Calculated properties

Compound & Case & Method & Remark & non-dissociative adsorption energy (negative if bound) [eV] \\
\hline
a-SiO$_2$ with an OH site density of 4.1 sites/nm² & AlCl3 adsorbed, 1.45 nm² cell & rev-vdW-DF2//r2SCAN+rVV10 & not checked against measurements; one patch of a glass that a learned potential made; the reference surface relaxed to a lower form; the slab has a lower form & -1.67 \\
amorphous Si$_3$N$_4$ with 4.3×10¹⁴ cm⁻² NH$_2$ and 4.3×10¹⁴ cm⁻² NH & MoO2Cl2 adsorbed on a full inhibitor layer of acetylacetone (enol) (bound by Hacac + NH2* → C5H7O2* + NH3; 3.4 per nm²), 1.16 nm² cell & r2SCAN+rVV10 & not checked against measurements; one patch of a glass that a learned potential made; the slab has a lower form & -1.01 \\
bare (110) face of tungsten & HfCl4 adsorbed on a full inhibitor layer of benzotriazole (bound by benzotriazole → C6H5N3*; 2.0 per nm²), 1.48 nm² cell & optB88-vdW//r2SCAN+rVV10 & not checked against measurements & -1.38 \\
bare (0001) face of ruthenium & (1,3-cyclohexadiene)(p-cymene)ruthenium adsorbed on a full inhibitor layer of acetic acid (bound by AcOH → C2H3O2* + ½ H2; 7.6 per nm²), 1.57 nm² cell & rev-vdW-DF2//r2SCAN+rVV10 & not checked against measurements & -0.48 \\
a-Al$_2$O$_3$ with an OH site density of 7.2 sites/nm² & butyl(dimethylamino)dimethylsilane adsorbed, 2.22 nm² cell & ωB97M-V//r2SCAN+rVV10 & not checked against measurements; one patch of a glass that a learned potential made; the slab has a lower form & -1.57 \\